Calculated properties

DFT-PBE predicts that a (11-20) slab of AlBAs2 [R3m, rhombohedral] (5.5 Å film) has a valence band maximum below the vacuum level of 4.3 eV.

r²SCAN+rVV10 predicts that Mn substituting for Zr in B2 ZrRu [Pm-3m] (1 in 16) has a substitution energy E_sub of 0.9 eV.

PET-OMAD-S (machine-learned potential) predicts that a (1 1 0) slab of Hg2K [Imma, orthorhombic] (10.8 Å film) has an E_surf of 0.3 J m-2.

DFT-PBE gives a (11-20) slab of ordered Cd0.4Zn0.6S [R3m, rhombohedral] (7.9 Å film) an E_surf of 0.3 J m-2.

r²SCAN+SOC gives In2Ga2AsSb3 [R3m] a density of states within about 0.4 eV of the Fermi energy of 0.057 states/eV per atom.

HSE03 predicts that ordered AlSb0.5P0.5 [Cm, monoclinic] has a calculated electronic band gap of 1.6 eV.

r²SCAN+rVV10 predicts that a sheet of NbW2S4Se2 [Cm] (2 layers) (remark: doubtful) has a work function of 6.0 eV.

optB88-vdW gives Nb3TaLi4O12 [R3, rhombohedral] (remark: doubtful: it includes the strain energy of another functional's geometry) an enthalpy of formation of -3.0 eV per atom.

DFT-PBEsol predicts that the (111) surface of antifluorite K2PtCl6 [Fm-3m] (17.3 Å film) has a calculated electronic band gap of 1.8 eV.

DFT-r2SCAN gives AlIn4P4As [Cm, monoclinic] an average electron effective mass of 0.09 m_0.

WC gives Ca3Ag3PSb2 [P-6] (remark: doubtful: it includes the strain energy of another functional's geometry) an enthalpy of formation of -0.8 eV per atom.

DFT (LDA) gives Ge-site Sb (Sb(Ge)) (next to 4 Ge) in ordered Sn0.25Ge0.75 [P3m1, trigonal] (1 in 27) (remark: doubtful) a density of states within about 0.4 eV of the Fermi energy of 0.153 states/eV per atom.

r²SCAN+rVV10 gives Ga-site Pb (Pb(Ga)) (site 1 of 5) in InGa5N6 [P3m1, trigonal] (1 in 15) (remark: doubtful: the moment doesn't fit the electron count, so bands are partly filled on this k-mesh) a total spin moment per cell of 0.875 Bohr magnetons and a maximum spin magnetic moment on a single atom of 0.160 Bohr magnetons.

r²SCAN+D3(BJ)-ATM gives IrTi3Si4 [Pm, monoclinic] a density of states within about 0.4 eV of the Fermi energy of 0.508 states/eV per atom.

WC gives Co3Pd5FeNi3 [P31m, trigonal] (remark: doubtful: it includes the strain energy of another functional's geometry) a mixing enthalpy with respect to P-6m2 NiFe2Co and P-6m2 NiPd2Co of -25.72 meV per atom.

PET-MAD-S 1.6 (machine-learned potential) gives ordered Hf0.5Ti0.5N [P-6m2, hexagonal] a wavenumber of the lowest-lying optical phonon at the Brillouin zone centre (negative if imaginary) of 198.0 cm-1.

rSCAN predicts that a (1 0 0) slab of ordered Ga0.6Al0.4As [Imm2, orthorhombic] (8.1 Å film) has a valence band maximum below the vacuum level of 5.5 eV.

DFT-PBE gives a (0001) slab of alpha-quartz germania (5.7 Å film) an E_surf of 1.5 J m-2.

r²SCAN+D3(BJ) gives a freestanding sheet of yttrium chloride (YCl3) [C2/m, monoclinic] (2 layers) (remark: doubtful) an average electron effective mass of 1.41 m_0.

DFT-r2SCAN gives PtPd3S4 [Fmmm, orthorhombic] a K_0 of 118 GPa.

DFT-PBE predicts that a neutral Sn antisite on the Hg site (Sn(Hg)) in SnHgCdS4 [I-4, tetragonal] (35-atom cell) has a calculated largest energy gap near the Fermi level of 0.623 eV and a calculated HOMO-LUMO gap of 0.623 eV.

DFT-PBEsol predicts that a (1 1 0) slab of Ti2CN [P4/mmm, tetragonal] (4.2 Å film) has a density of states within about 0.2 eV of the Fermi energy of 0.356 states/eV per atom.

PBE+D3(BJ) gives a freestanding sheet of gallium(II) sulfide (GaS) [P6_3mc, hexagonal] (2 layers) (remark: doubtful) a harmonic mean of the directional hole effective masses of 4.200 m_0.

HSE06@PBE predicts that the (0001) surface of In2S3 [R-3c] (11.7 Å film) has a valence band maximum below the vacuum level of 7.4 eV.